Simulation summary

We ran transition-state theory on optB88-vdW//r²SCAN+rVV10 on the reaction HBpin → C6H12BO2* + H* (by C-H scission, with the H going to the surface's N; HBpin = pinacolborane) on bare TiN(100) (1.16 nm² cell, gas at 10 Pa) (remark: r2SCAN+rVV10 missed its lab check on sticking probabilities; the product can fall back, so it assumes a further step that takes 1 s; with estimated vibrations) and found that its log10(r<sub>net</sub> / s⁻¹) per site at 150 °C, competing reactions neglected is -14.5, its log10(r<sub>net</sub> / s⁻¹) per site at 250 °C, competing reactions neglected is -11.6, its log10(r<sub>net</sub> / s⁻¹) per site at 350 °C, competing reactions neglected is -11.2 and its log10(r<sub>net</sub> / s⁻¹) per site at 450 °C, competing reactions neglected is -11.4.
When the reaction MoO2(acac)2 → MoO(acac)2* + O* (MoO2(acac)2 = bis(acetylacetonato)dioxomolybdenum) at a full inhibitor layer of aniline (bound by aniline → C6H6N* + ½ H2; 2.6 per nm²) on bare Mo(110) (1.54 nm² cell, gas at 10 Pa) is calculated with transition-state theory on rev-vdW-DF2//r²SCAN+rVV10 (remark: not checked against measurements; from a constrained structure, not a true saddle; the product can fall back, so it assumes a further step that takes 1 s; with estimated vibrations), the log10(r<sub>net</sub> / s⁻¹) per site at 150 °C, competing reactions neglected is -5.0, the log10(r<sub>net</sub> / s⁻¹) per site at 250 °C, competing reactions neglected is -5.1 and the log10(r<sub>net</sub> / s⁻¹) per site at 350 °C, competing reactions neglected is -6.3.
We ran transition-state theory on optB88-vdW//r²SCAN+rVV10 on the reaction [C2H3O2]* + Ti(NMe2)4 → NMe2* + [C2H3O2]Ti(NMe2)3 (Ti(NMe2)4 = tetrakis(dimethylamido)titanium) at a full inhibitor layer of acetic acid (bound by AcOH + OH* → C2H3O2* + H2O; 3.4 per nm²), less one molecule per cell, on amorphous SiO2 with 4.1 OH per nm² (1.45 nm² cell, gas at 10 Pa) (remark: not checked against measurements; an unconfirmed saddle; one patch of a glass that a learned potential made; the separated products may be too high; the slab has a lower form; with estimated vibrations) and found that its log10(r<sub>net</sub> / s⁻¹) per site at 150 °C, competing reactions neglected is -3.8, its log10(r<sub>net</sub> / s⁻¹) per site at 250 °C, competing reactions neglected is -4.4 and its log10(r<sub>net</sub> / s⁻¹) per site at 350 °C, competing reactions neglected is -4.7.
When the reaction Ru(tmm)(CO)3 → Ru(tmm)(CO)2* + CO (Ru(tmm)(CO)3 = tricarbonyl(trimethylenemethane)ruthenium) at a full inhibitor layer of butanethiol (bound by BuSH + OH* → C4H9S* + H2O; 3.0 per nm²) on hydroxylated m-ZrO<sub>2</sub>(-111), bridging OH coverage 4.5 nm⁻² (supercell area 1.33 nm², p<sub>gas</sub> = 10 Pa) is calculated with transition-state theory on optB88-vdW//r²SCAN+rVV10 (remark: not checked against measurements; a spectator ligand has slipped on or left its metal; an unconfirmed saddle; the separated products may be too high; with estimated vibrations), the log10(r<sub>net</sub> / s⁻¹) per site at 150 °C, competing reactions neglected is -12.9, the log10(r<sub>net</sub> / s⁻¹) per site at 250 °C, competing reactions neglected is -10.3 and the log10(r<sub>net</sub> / s⁻¹) per site at 350 °C, competing reactions neglected is -8.6.
When the reaction InMe3 → InMe2* + Me* (InMe3 = trimethylindium) on amorphous HfO<sub>2</sub> with 6.7×10¹⁴ OH/cm² (supercell area 1.19 nm², p<sub>gas</sub> = 10 Pa) is calculated with transition-state theory on optB88-vdW//r²SCAN+rVV10 (remark: r2SCAN+rVV10 missed its lab check on sticking probabilities; one patch of a glass that a learned potential made; the product can fall back, so it assumes a further step that takes 1 s; the saddle may be that of another motion; with estimated vibrations), the log10(r<sub>net</sub> / s⁻¹) per site at 150 °C, competing reactions neglected is -4.2, the log10(r<sub>net</sub> / s⁻¹) per site at 250 °C, competing reactions neglected is -6.2, the log10(r<sub>net</sub> / s⁻¹) per site at 350 °C, competing reactions neglected is -7.6 and the log10(r<sub>net</sub> / s⁻¹) per site at 450 °C, competing reactions neglected is -8.6.
When the reaction Hf(NEtMe)4 → C12H31HfN4* + H* (by C-H scission; Hf(NEtMe)4 = tetrakis(ethylmethylamido)hafnium) at a full inhibitor layer of pyridine (bound by pyridine → pyridine*; 2.5 per nm²), less one molecule per cell, on bare Ru(0001) (1.57 nm² cell, gas at 10 Pa) is calculated with transition-state theory on optB88-vdW//r²SCAN+rVV10 (remark: not checked against measurements; assumes that the H is carried off; with estimated vibrations), the log10(r<sub>net</sub> / s⁻¹) per site at 150 °C, competing reactions neglected is 0.4, the log10(r<sub>net</sub> / s⁻¹) per site at 250 °C, competing reactions neglected is -0.9 and the log10(r<sub>net</sub> / s⁻¹) per site at 350 °C, competing reactions neglected is -1.8.
We ran transition-state theory on rev-vdW-DF2//r²SCAN+rVV10 on the reaction HfCp(OMe)3 → C8H13HfO3* + H* (by C-H scission; HfCp(OMe)3 = (cyclopentadienyl)trimethoxohafnium) at a full inhibitor layer of acetic acid (bound by AcOH → C2H3O2* + ½ H2; 7.4 per nm²), less one molecule per cell, on W (110), bare (supercell area 1.48 nm², p<sub>gas</sub> = 10 Pa) (remark: not checked against measurements; other bonds change too; with estimated vibrations) and found that its log10(r<sub>net</sub> / s⁻¹) per site at 150 °C, competing reactions neglected is -24.1, its log10(r<sub>net</sub> / s⁻¹) per site at 250 °C, competing reactions neglected is -20.9 and its log10(r<sub>net</sub> / s⁻¹) per site at 350 °C, competing reactions neglected is -18.7.
When the reaction [C3H6Cl2Si]H* + RuO4 → [C3H6Cl2Si]ORuO2(OH)* at a full inhibitor layer of trichloro(propyl)silane (bound by Si(nPr)Cl3 + H* → SiC3H7Cl2* + HCl; 2.6 per nm²), less one molecule per cell, on amorphous Si3N4 with 4.3 NH2 and 4.3 NH per nm² (1.16 nm² cell, gas at 10 Pa) is calculated with transition-state theory on rev-vdW-DF2//r²SCAN+rVV10 (remark: not checked against measurements; from a constrained structure, not a true saddle; its edge-sharing tetrahedra may be unusually reactive; one patch of a glass that a learned potential made; the product can fall back, so it assumes a further step that takes 1 s; the slab has a lower form; with estimated vibrations), the log10(r<sub>net</sub> / s⁻¹) per site at 150 °C, competing reactions neglected is -8.1, the log10(r<sub>net</sub> / s⁻¹) per site at 250 °C, competing reactions neglected is -6.9 and the log10(r<sub>net</sub> / s⁻¹) per site at 350 °C, competing reactions neglected is -7.7.